Computed values

- NaAgGa2O4 (R-3m), 1 + 1 superlattice: rMGGAC average electron effective mass 0.39 mₑ
- RbNaS (P4/nmm, #129), +1% strain along the [001] axis, no transverse cell relaxation: PBEsol+D3(BJ) energy difference ΔE with respect to the unstrained lattice 0.169 meV/atom, uniaxial stress (+ tensile, − compressive) 0.450 GPa
- ScHfMo4 (F-43m, #216): HSE lowest zone-center optical phonon frequency (negative if imaginary) 142.5 cm^-1
- Li2Ga2STe3 (C2, #5): HSE (remark: doubtful) average electron effective mass 0.28 mₑ
- GaTiO (P4/nmm): MACE-MPA-0 (machine-learned potential) (remark: without LO-TO splitting) highest Γ-point phonon frequency 644 cm^-1
- VNbC2 (Pmm2, #25): LDA DOS near EF (about ±0.2 eV) 0.956 states/eV per atom, average Fermi velocity 2.660 10⁵ m/s
- Sn2GeSSe5 (P3m1), +3.6% shear strain between [11-20] and [1-100]: rVV10 computed energy band gap 0.00 eV
- zirconium trisulfide (P21/m, #11): PET-OMat-S+D3(BJ) (machine-learned potential) lowest zone-center optical phonon frequency (negative if imaginary) 73.78 cm^-1